First-principles data

At the r2SCAN level, B2 LaMg (spin-orbit: if heavy) shows a logarithmic average phonon frequency ω_log in r2SCAN, including any spin-orbit correction of 9.4 meV, a clean-limit London penetration depth (r2SCAN, with any spin-orbit correction) of 70 nm, a coherence length ξ of the defect-free superconductor from r2SCAN, with any correction for spin-orbit interaction of 184 nm, a r2SCAN pairing gap variation over the Fermi surface, with spin-orbit correction if any of 38 %, a λ_ep⟨(ħω)²⟩ in r²SCAN, including any correction for spin–orbit coupling of 105 meV² and a depairing current density J_d of the defect-free crystal of 11 MA/cm². According to r2SCAN, hexagonal Ti3Rh3SiP2 in P-62m (spin-orbit: if heavy) has a logarithmic average phonon frequency ω_log in r2SCAN, including any spin-orbit correction of 20.6 meV, a clean-limit London penetration depth (r2SCAN, with any spin-orbit correction) of 163 nm, a coherence length ξ of the defect-free superconductor from r2SCAN, with any correction for spin-orbit interaction of 19 nm, a r2SCAN pairing gap variation over the Fermi surface, with spin-orbit correction if any of 22 % and a λ_ep⟨(ħω)²⟩ in r²SCAN, including any correction for spin–orbit coupling of 444 meV². According to r2SCAN, tetragonal LiCdIn2 in P4/mmm (spin-orbit: if heavy) has a logarithmic average phonon frequency ω_log in r2SCAN, including any spin-orbit correction of 9.5 meV, a clean-limit London penetration depth (r2SCAN, with any spin-orbit correction) of 28 nm, a coherence length ξ of the defect-free superconductor from r2SCAN, with any correction for spin-orbit interaction of 977 nm, a r2SCAN pairing gap variation over the Fermi surface, with spin-orbit correction if any of 21 % and a λ_ep⟨(ħω)²⟩ in r²SCAN, including any correction for spin–orbit coupling of 97 meV². At the r2SCAN level, hexagonal Zr2NbC3 in P63/mmc (spin-orbit: if heavy) shows a logarithmic average phonon frequency ω_log in r2SCAN, including any spin-orbit correction of 32.3 meV, a clean-limit London penetration depth (r2SCAN, with any spin-orbit correction) of 85 nm, a coherence length ξ of the defect-free superconductor from r2SCAN, with any correction for spin-orbit interaction of 7 nm, a r2SCAN pairing gap variation over the Fermi surface, with spin-orbit correction if any of 49 % and a λ_ep⟨(ħω)²⟩ in r²SCAN, including any correction for spin–orbit coupling of 2120 meV². At the r2SCAN level, CsCl-type LaIn in Pm-3m (spin-orbit: if heavy) shows a logarithmic average phonon frequency ω_log in r2SCAN, including any spin-orbit correction of 6.1 meV and a λ_ep⟨(ħω)²⟩ in r²SCAN, including any correction for spin–orbit coupling of 21 meV². According to r2SCAN, LiPdH3 in R-3c (spin-orbit: if heavy) has a logarithmic average phonon frequency ω_log in r2SCAN, including any spin-orbit correction of 54.9 meV, a clean-limit London penetration depth (r2SCAN, with any spin-orbit correction) of 36 nm, a coherence length ξ of the defect-free superconductor from r2SCAN, with any correction for spin-orbit interaction of 242 nm, a r2SCAN pairing gap variation over the Fermi surface, with spin-orbit correction if any of 52 % and a λ_ep⟨(ħω)²⟩ in r²SCAN, including any correction for spin–orbit coupling of 5259 meV². At the r2SCAN level, trigonal ScAl4Ti5N10 in P3m1 (spin-orbit: if heavy) shows a logarithmic average phonon frequency ω_log in r2SCAN, including any spin-orbit correction of 28.9 meV, a clean-limit London penetration depth (r2SCAN, with any spin-orbit correction) of 78 nm, a coherence length ξ of the defect-free superconductor from r2SCAN, with any correction for spin-orbit interaction of 37 nm, a r2SCAN pairing gap variation over the Fermi surface, with spin-orbit correction if any of 29 % and a λ_ep⟨(ħω)²⟩ in r²SCAN, including any correction for spin–orbit coupling of 1048 meV². At the r2SCAN level, Mg2InB2 in R-3m (spin-orbit: if heavy) shows a logarithmic average phonon frequency ω_log in r2SCAN, including any spin-orbit correction of 16.8 meV, a clean-limit London penetration depth (r2SCAN, with any spin-orbit correction) of 34 nm, a coherence length ξ of the defect-free superconductor from r2SCAN, with any correction for spin-orbit interaction of 2518 nm and a λ_ep⟨(ħω)²⟩ in r²SCAN, including any correction for spin–orbit coupling of 615 meV².